Crystal; System; Method; Remark; T_max of the ALD window (temperature scan from 50 to 400 °C) [°C]
thermal ALD of Ir on Ir(100) from Ir(MeCp)(chd), then H2O; doses: 10 Pa for 2 s then 100 Pa for 10 s, with 5 s purges, chd: 1,3-cyclohexadiene; a mean-field microkinetic model on optB88-vdW//rev-vdW-DF2 (worse than guessing on published processes); "this model missed its lab check; the precursor already loosens a ligand as it lands; the model has no sink for the precursor's carbon, so any that stays limits growth; no sign that the precursor is stable"; 400